Simulation summary

* Tl2BeGeTe4 (I-42m): HSE06 HSE06 Fermi surface complexity factor for electrons 1.7, smallest principal electron effective mass (HSE06) 0.65 mₑ, effective mass m* of electrons along the axis of largest mass from the HSE06 hybrid functional 0.94 mₑ, minimum vertical separation between the two lowest conduction bands near the CBM (HSE06) 0.58 eV, assured Fermi surface complexity factor for electrons from HSE06 1.7, assured electron density-of-states effective mass (HSE06) 1.01 mₑ
* Al$_{2}$CaN$_{6}$Si$_{2}$Sr (P1): r2SCAN modulus of elasticity in shear 100 GPa, E 251 GPa